Calculated properties

Formula  Space group  System  Functional  Minimum Si–Ge distance at maximum stress among atoms that are neighbors in the unstrained crystal [Å]  max. Si-Ge interatomic distance at max. stress (zero-strain neighbor list) [Å]  d<sub>min</sub>(Si–Si) at peak stress (neighbor pairs of the unstrained lattice) [Å]  Longest Si–Si bond length at peak stress (bonds as defined in the unstrained crystal) [Å]
Si  Fd-3m  ordered alloy with Ge on 1 of 8 Si sites, cell formula Si<sub>7</sub>Ge, SG P-43m, charge 0, shear plane (111), shear direction [11-2], other σ<sub>ij</sub> = 0  DFT (r2SCAN)  2.38  2.48  2.33  2.43